B3LYP-D4/C-PCM run on neutral aqueous hydrolysis of Si(OH)₃–Ge(GeH₃)₃ (a cluster mimicking SiGe) at the Si–Ge bond, 3 further explicit waters, in pure water, associative path (remark: this method missed its lab check; ωB97M-V's barriers for Ge and SiGe are far above those from measured etch rates) finished: Gibbs energy rise at 25 °C (between the two points that set ωB97M-V's barrier) = 68.6 kJ/mol
B3LYP-D4/C-PCM run on aqueous cleavage of the Si-Si bond of SiF3-SiH2BH3⁻ (a cluster model of boron-doped silicon) by F⁻, 3 further explicit waters, etchant at 1 mol/L, associative path (remark: this method missed its lab check; continuum solvation is poor at so high a charge; a lower path may exist) finished: Gibbs energy rise at 25 °C (between the two points that set ωB97M-V's barrier) = 160.3 kJ/mol
B3LYP-D4/C-PCM run on aqueous cleavage of the Si-O bond of Si(OH)2-O in the ring Si(OH)2O(SiH2O)3 (a cluster model of SiO2) by HF2⁻ with NH4⁺, 3 further explicit waters, etchant at 1 mol/L, its parts already together, associative path (remark: this method missed its lab check) finished: Gibbs energy rise at 25 °C (between the two points that set ωB97M-V's barrier) = 54.3 kJ/mol
B3LYP-D4/C-PCM run on the aqueous cleavage of the Ti-N bond of TiF3-NH2 (a cluster model of the oxidised surface of a nitride of Ti) by HO2⁻ (keeping its O-O bond), 3 further explicit waters, etchant at 1 mol/L, a path on which the metal first binds the new group (remark: this method missed its lab check; the metal has fewer neighbors than in many solids, so may react far more easily than its film; the metal may hold too few waters; ωB97M-V's barriers on metals are below measured ones) finished: Gibbs energy rise at 25 °C (between the two points that set ωB97M-V's barrier) = 40.7 kJ/mol
B3LYP-D4/C-PCM run on the aqueous cleavage of the Zn-O bond of Zn(OH)(H2O)2-OIn(OH)2(H2O) (a cluster model of an oxide of In, Ga, Zn or Sn, such as IGZO or ITO) by oxalic acid, 3 further explicit waters, etchant at 1 mol/L, a path on which the metal first binds the new group (remark: this method missed its lab check; the metal has fewer neighbors than in many solids, so may react far more easily than its film; the metal may hold too few waters; ωB97M-V's barriers on metals are below measured ones; forms with a further bridge, which can be much lower, were left out) finished: Gibbs energy rise at 25 °C (between the two points that set ωB97M-V's barrier) = 35.3 kJ/mol
B3LYP-D4/C-PCM run on water-induced Si–H scission in the Si model cluster Si(SiH₃)₃-H under aqueous conditions, 6 further explicit waters, in pure water, direct path with no adduct (remark: this method missed its lab check) finished: Gibbs energy rise at 25 °C (between the two points that set ωB97M-V's barrier) = 160.5 kJ/mol
B3LYP-D4/C-PCM run on aqueous Ge-O scission with HF as the etching species (Ge(OH)₃-OGe(OH)₃ cluster for GeO₂), 4 further explicit waters, etchant at 1 mol/L, associative path (remark: this method missed its lab check) finished: Gibbs energy rise at 25 °C (between the two points that set ωB97M-V's barrier) = 34.4 kJ/mol
B3LYP-D4/C-PCM run on aqueous Al-O scission with H₂O₂ as the etching species (no O-O cleavage, Al(OH)₂(H₂O)-OAl(OH)₂(H₂O) cluster for Al₂O₃), 3 further explicit waters, etchant at 1 mol/L, a path on which the metal first binds the new group (remark: this method missed its lab check; the metal has fewer neighbors than in many solids, so may react far more easily than its film; the metal may hold too few waters; ωB97M-V's barriers on metals are below measured ones; forms with a further bridge, which can be much lower, were left out) finished: Gibbs energy rise at 25 °C (between the two points that set ωB97M-V's barrier) = 53.2 kJ/mol
B3LYP-D4/C-PCM run on aqueous cleavage of the Si-C bond of SiF3-CH=CH2 (a cluster model of a low-k film, as made or after a plasma) by HF, 3 further explicit waters, etchant at 1 mol/L, associative path (remark: this method missed its lab check) finished: Gibbs energy rise at 25 °C (between the two points that set ωB97M-V's barrier) = 111.3 kJ/mol
B3LYP-D4/C-PCM run on hydrolysis of the Si–O bond of Si(OH)₂F-OH in aqueous solution, 3 further explicit waters, in pure water, associative path (remark: this method missed its lab check) finished: Gibbs energy rise at 25 °C (between the two points that set ωB97M-V's barrier) = 54.7 kJ/mol
B3LYP-D4/C-PCM run on aqueous cleavage of the Si-O bond of SiH(SiH3)2-OH (a cluster model of silicon) by acid hydrolysis with H3O⁺, 3 further explicit waters, etchant at 1 mol/L, associative path (remark: this method missed its lab check; probably too high, as the hydronium must stay beside the bond) finished: Gibbs energy rise at 25 °C (between the two points that set ωB97M-V's barrier) = 58.2 kJ/mol
B3LYP-D4/C-PCM run on Ge-Si bond oxidation by H₂O₂ + HCl in water (SiGe, cluster model Ge(OH)₃-SiH₃), 3 further explicit waters, etchant at 1 mol/L, its parts already together, multistep oxidation (remark: this method missed its lab check; ωB97M-V's barriers for Ge and SiGe are far above those from measured etch rates) finished: Gibbs energy rise at 25 °C (between the two points that set ωB97M-V's barrier) = 74.6 kJ/mol
B3LYP-D4/C-PCM run on reaction of SiF₃-SiH₃ (a silicon cluster model) with H₃O⁺ in water that hydrolyzes the Si–Si bond, 3 further explicit waters, etchant at 1 mol/L, associative path (remark: this method missed its lab check; probably too high, as the hydronium must stay beside the bond) finished: Gibbs energy rise at 25 °C (between the two points that set ωB97M-V's barrier) = 183.2 kJ/mol
B3LYP-D4/C-PCM run on the aqueous cleavage of the Si-O bond of Si(OH)3-OB(OH)2 (a cluster model of borosilicate glass) by H2F3⁻, 3 further explicit waters, etchant at 1 mol/L, associative path (remark: this method missed its lab check) finished: Gibbs energy rise at 25 °C (between the two points that set ωB97M-V's barrier) = 41.0 kJ/mol